In the lab, TlBr (Pm-3m) shows an electronic permittivity of 5.4 (square of refractive index) and a refractive index of 2.37.
Q: What does DFT-PBEsol give for rock-salt TlBr in Fm-3m?
A: The orientationally averaged electronic relative permittivity ε_r,∞ is 5.427, the isotropically averaged refractive index n(λ → ∞) is 2.330 and the Δn (n_e − n_o) is 0.000.

Measurements on Li2SiO3 (Cmc21) find a refractive index of 1.61 (at 589 nm, greatest principal value).
Q: What does DFT-PBE give for Li2SiO3 in Cmc2_1?
A: The orientationally averaged electronic relative permittivity ε_r,∞ is 2.710 and the isotropically averaged refractive index n(λ → ∞) is 1.646.

Q: What does DFT (r2SCAN) give for CuAlTi2O6 in R3 ((0001) biaxial strain, ε = -1.5%) (remark: doubtful)?
A: The orientationally averaged electronic relative permittivity ε_r,∞ is 8.469 and the isotropically averaged refractive index n(λ → ∞) is 2.910.

Task: estimate the DFT-PBE result for ordered Ga0.4Al0.6As in I-4m2 ((001) biaxial strain, ε = -0.8%) (remark: doubtful).
Answer: orientationally averaged electronic relative permittivity ε_r,∞ 11.35 and isotropically averaged refractive index n(λ → ∞) 3.369

Experiment gives ZnTe (sphalerite, F-43m) an electronic permittivity of 7.28.
Task: estimate the DFT-PBEsol result for wurtzite ZnTe in P63mc (remark: doubtful).
Answer: orientationally averaged electronic relative permittivity ε_r,∞ 8.793

Experimentally, SrTiO3 (Pm-3m) at ambient pressure has an electronic permittivity of 6.2 (from n squared). Experimentally, SrTiO3 (cubic, Pm-3m) at ambient pressure has a refractive index of 2.38 (at 656.3 nm). Experimentally, SrTiO3 (phase not stated) at ambient pressure has a size of the birefringence of 0.0024 (single crystal, fully 18O-substituted, approximate low-temperature maximum, under 1.40 kV/cm along [110], rotating analyzer).
Q: What does DFT-PBE give for cubic SrTiO3 in Pm-3m (P = 4.5 GPa)?
A: The orientationally averaged electronic relative permittivity ε_r,∞ is 6.176, the isotropically averaged refractive index n(λ → ∞) is 2.485 and the Δn (n_e − n_o) is 0.000.

Q: What does DFT-PBEsol give for ordered Sc0.5Al0.5N in P3m1 ((0001) biaxial strain, ε = -3%)?
A: The orientationally averaged electronic relative permittivity ε_r,∞ is 5.933.

Q: What does DFT-PBE give for ZrSiC2 in P3m1 (remark: doubtful)?
A: The orientationally averaged electronic relative permittivity ε_r,∞ is 16.31 and the isotropically averaged refractive index n(λ → ∞) is 4.039.

Experiment gives unstrained RbCl (rock-salt, Fm-3m) an electronic permittivity of 2.19 (square of optical refractive index).
Task: estimate the DFT-PBE result for B2 RbCl ((110) biaxial strain, ε = -1%).
Answer: orientationally averaged electronic relative permittivity ε_r,∞ 2.716

Task: estimate the DFT-PBEsol result for Rb2AgInCl6 double perovskite in Fm-3m (on the lattice of Cs2AgInCl6) (remark: doubtful).
Answer: orientationally averaged electronic relative permittivity ε_r,∞ 3.795 and isotropically averaged refractive index n(λ → ∞) 1.948

Task: estimate the PBE+D2 result for AlBNP in P-6m2 (under +4.5% shear between [1-100] and [11-20]) (remark: doubtful).
Answer: orientationally averaged electronic relative permittivity ε_r,∞ 11.26

Task: estimate the DFT-PBE result for In2GaAlN4 in Cm (remark: doubtful).
Answer: orientationally averaged electronic relative permittivity ε_r,∞ 7.413 and isotropically averaged refractive index n(λ → ∞) 2.723

Q: What does DFT-PBE give for Y2ScInN4 in I-4m2 ((001) biaxial strain, ε = +3%) (remark: doubtful)?
A: The orientationally averaged electronic relative permittivity ε_r,∞ is 9.984.

Q: What does DFT-PBEsol give for Sn3SiO8 in P2 (on the lattice of Sn3GeO8) (remark: doubtful)?
A: The orientationally averaged electronic relative permittivity ε_r,∞ is 4.777 and the isotropically averaged refractive index n(λ → ∞) is 2.186.

Experiment gives AlN (F-43m) an electronic permittivity of 4.2 (zinc blende).
Q: What does DFT-PBEsol give for AlN in F-43m?
A: The orientationally averaged electronic relative permittivity ε_r,∞ is 4.638.

Measurements on unstrained La2O3 (P-3m1) find an electronic permittivity of 4 (from refractive index squared) and a refractive index of 2.
Task: estimate the DFT (r2SCAN) result for A-type La2O3 (under biaxial strain of -4.5% in the (11-20) plane, other dimensions fixed).
Answer: orientationally averaged electronic relative permittivity ε_r,∞ 4.639 and isotropically averaged refractive index n(λ → ∞) 2.154